Calculations on Cu8 O3 Se1 [F-43m] with LDA (remark: doubtful: the cell and its end members may not have kept one structure) yield a formation energy referenced to the Pn-3m phases of Cu₂O and Cu₂Se of 107.8 meV per atom.